First-principles data

Calculations on Al2Ga3P2Sb3 (#119) (+1.5% shear deformation between [110] and [001]) with LDA yield a theoretical smallest direct gap of 0.225 eV. With PBEsol, we obtain for Sc2GeO5 (#15) (ε_[010] = -1%, uniaxial) a theoretical smallest direct gap of 4.291 eV. Calculations on Al6GaIn3As6Sb4 (#5) with sX-LDA yield a theoretical smallest direct gap of 0.998 eV. Calculations on Zn2Ba3O5 (#71) with HSE06 yield a theoretical smallest direct gap of 1.550 eV. Calculations on BiSb3P4S4 (#1) with B3PW91 yield a theoretical smallest direct gap of 1.946 eV. With HSE06@PBE, we obtain for CdBa2N2 (#139) a theoretical smallest direct gap of 1.214 eV. Calculations on LiHTe (#26) (+0.75% equibiaxial strain in (100)) with LAK yield a theoretical smallest direct gap of 2.392 eV. With PBEsol, we obtain for Y4N2STe2 (#12) a theoretical smallest direct gap of 0.798 eV. Calculations on CS2 (#62) with HSE06+D3 yield a theoretical smallest direct gap of 4.330 eV. Calculations on GaHgCl4 (#2) with HSE06+D3 yield a theoretical smallest direct gap of 4.128 eV. Calculations on AuCl3 (#14) (under 8 GPa) with PBE0@PBE yield a theoretical smallest direct gap of 2.959 eV. Calculations on GeH3Cl (#36) (under 1 GPa) with LDA yield a theoretical smallest direct gap of 4.426 eV. With HSE06, we obtain for SiGeC2 (#156) a theoretical smallest direct gap of 4.288 eV and a hole effective mass (harmonic mean over directions) of 0.549 m_e. Calculations on Al2AuCuSe4 (#82) (under 2 GPa) with GW (G₀W₀@r2SCAN) yield a theoretical smallest direct gap of 1.634 eV. Calculations on VScMg2O6 (#146) with evGW0@r2SCAN yield a theoretical smallest direct gap of 4.860 eV. Calculations on tausonite (TiSrO3) with GW (G₀W₀@r2SCAN) yield a theoretical smallest direct gap of 3.846 eV. In the lab, it shows a smallest direct gap of 3.75 eV (cubic perovskite).